{"compound": "TbPO4", "space_group": "I41/amd", "method": "DFT (PBEsol)", "highest zone-centre mode frequency (LO/TO splitting included) [cm-1]": 1158}
{"compound": "orthorhombic palladium diselenide", "space_group": "No. 61", "method": "optB88-vdW", "remark": "the same as without the splitting, since it is a metal in optB88-vdW", "highest zone-centre mode frequency (LO/TO splitting included) [cm-1]": 243}
{"compound": "rock-salt CaSe", "space_group": "Fm-3m", "observed": "zone-centre LO phonon = 220 cm⁻¹", "method": "r2SCAN0", "highest zone-centre mode frequency (LO/TO splitting included) [cm-1]": 271, "LO(Γ) frequency [cm-1]": 271}
{"compound": "monoclinic nickel(II) tungstate", "method": "PBEsol+U, on the crystal relaxed again in that, with a U of 6.2 eV on Ni and 6.2 eV on W", "highest zone-centre mode frequency (LO/TO splitting included) [cm-1]": 885}
{"compound": "gray tin (tin)", "observed": "zone-centre LO phonon = 200 cm⁻¹ (298 K, semiconducting form)", "method": "DFT (PBEsol)", "remark": "the same as without the splitting, since it has no polar mode", "highest zone-centre mode frequency (LO/TO splitting included) [cm-1]": 180}
{"compound": "double perovskite Ba2MgWO6", "space_group": "Fm-3m", "method": "DFT (PBE)", "highest zone-centre mode frequency (LO/TO splitting included) [cm-1]": 778}
{"compound": "rhombohedral tetracesium lead hexabromide", "method": "r2SCAN+D3", "highest zone-centre mode frequency (LO/TO splitting included) [cm-1]": 129}
{"compound": "NaCl-type ytterbium monosulfide", "observed": "zone-centre LO phonon = 276 cm⁻¹ (77 K, IR)", "method": "PBE0", "highest zone-centre mode frequency (LO/TO splitting included) [cm-1]": 269, "LO(Γ) frequency [cm-1]": 269}
{"compound": "tenorite (copper(II) oxide)", "method": "HSE06+D3", "highest zone-centre mode frequency (LO/TO splitting included) [cm-1]": 682}
{"compound": "xenotime YPO4", "space_group": "I41/amd", "method": "HSEsol", "highest zone-centre mode frequency (LO/TO splitting included) [cm-1]": 1218}
{"compound": "cryolite-type potassium hexafluoroyttrate", "space_group": "No. 14", "method": "hybrid DFT (HSE06)", "highest zone-centre mode frequency (LO/TO splitting included) [cm-1]": 463}
{"compound": "rutile-type ruthenium(IV) oxide", "method": "r2SCAN+D4", "remark": "the same as without the splitting, since it is a metal in r²SCAN+D4", "highest zone-centre mode frequency (LO/TO splitting included) [cm-1]": 716}
{"compound": "InTe", "space_group": "Fm-3m", "method": "r2SCAN0", "remark": "the same as without the splitting, since it is a metal in r²SCAN0", "highest zone-centre mode frequency (LO/TO splitting included) [cm-1]": 80.0}
{"compound": "zinc-blende cadmium telluride", "observed": "zone-centre LO phonon = 21 meV (zincblende, approximate)", "method": "PBE0", "highest zone-centre mode frequency (LO/TO splitting included) [cm-1]": 164, "LO(Γ) frequency [cm-1]": 164}
{"compound": "rock-salt thulium monotelluride", "space_group": "No. 225", "system": "4f electrons in the valence", "observed": "zone-centre LO phonon = 146 cm⁻¹ (IR reflectivity)", "method": "PBEsol+U", "highest zone-centre mode frequency (LO/TO splitting included) [cm-1]": 141, "LO(Γ) frequency [cm-1]": 141}
{"compound": "ceria (cerium dioxide)", "space_group": "No. 225", "observed": "zone-centre LO phonon = 585 cm⁻¹ (F1u mode)", "method": "hybrid DFT (HSE06)", "highest zone-centre mode frequency (LO/TO splitting included) [cm-1]": 587, "LO(Γ) frequency [cm-1]": 587}
{"compound": "SbSeI", "space_group": "Pnma", "method": "DFT (r2SCAN)", "highest zone-centre mode frequency (LO/TO splitting included) [cm-1]": 225}
{"compound": "Y-123", "space_group": "No. 47", "method": "r2SCAN+U, harmonic", "remark": "the same as without the splitting, since it is a metal in r²SCAN+U", "highest zone-centre mode frequency (LO/TO splitting included) [cm-1]": 585}
{"compound": "bismuthinite (Bi2S3)", "space_group": "Pnma", "method": "DFT (PBE)", "highest zone-centre mode frequency (LO/TO splitting included) [cm-1]": 289}
{"compound": "scheelite calcium tungsten oxide", "method": "DFT (PBE)", "highest zone-centre mode frequency (LO/TO splitting included) [cm-1]": 892}
{"compound": "double perovskite cesium sodium iron chloride", "space_group": "No. 225", "method": "r2SCAN+D3", "remark": "with HSE06's ε∞", "highest zone-centre mode frequency (LO/TO splitting included) [cm-1]": 300}
{"compound": "layered perovskite strontium orthotitanate", "method": "r2SCAN+D4", "highest zone-centre mode frequency (LO/TO splitting included) [cm-1]": 734}
{"compound": "spinel ZFO", "space_group": "No. 227", "method": "PBE+D3", "highest zone-centre mode frequency (LO/TO splitting included) [cm-1]": 603}
{"compound": "trigonal lithium hexafluorozirconate", "method": "DFT (PBEsol)", "highest zone-centre mode frequency (LO/TO splitting included) [cm-1]": 620}
{"compound": "rock-salt CaO", "space_group": "Fm-3m", "observed": "zone-centre LO phonon = 577 cm⁻¹", "method": "revPBE", "highest zone-centre mode frequency (LO/TO splitting included) [cm-1]": 526, "LO(Γ) frequency [cm-1]": 526}
{"compound": "α-gallium(II) telluride", "method": "RPBE", "remark": "it relaxed far from the starting structure", "highest zone-centre mode frequency (LO/TO splitting included) [cm-1]": 262}
{"compound": "beryllium", "space_group": "No. 194", "method": "optB86b-vdW", "remark": "the same as without the splitting, since it has no polar mode", "highest zone-centre mode frequency (LO/TO splitting included) [cm-1]": 694}
{"compound": "caesium sulfate", "space_group": "No. 62", "method": "PBE+D3", "highest zone-centre mode frequency (LO/TO splitting included) [cm-1]": 1108}
{"compound": "AlN", "space_group": "F-43m", "observed": "zone-centre LO phonon = 897 cm⁻¹ (zincblende)", "method": "DFT (PBE)", "highest zone-centre mode frequency (LO/TO splitting included) [cm-1]": 869, "LO(Γ) frequency [cm-1]": 869}
{"compound": "Td-tungsten telluride", "method": "r2SCAN+rVV10", "remark": "the same as without the splitting, since it is a metal in r²SCAN+rVV10", "highest zone-centre mode frequency (LO/TO splitting included) [cm-1]": 240}
{"compound": "delafossite LaCuO2", "space_group": "R-3m", "method": "HSE06+D3", "highest zone-centre mode frequency (LO/TO splitting included) [cm-1]": 719}
{"compound": "V2AlC MAX phase", "space_group": "P63/mmc", "method": "MS2", "remark": "the same as without the splitting, since it is a metal in MS2", "highest zone-centre mode frequency (LO/TO splitting included) [cm-1]": 711}